Computed values

## BaCa3O4 (space group Cmmm), at 3 GPa
HSE results
longest distance from O to its first shell of neighbours: 2.590 Å
change in volume: -2.823 %

## C4HP5 (space group P21/c)
r²SCAN+D3(BJ) results
mean distance from the P site to its first shell of neighbours: 1.808 Å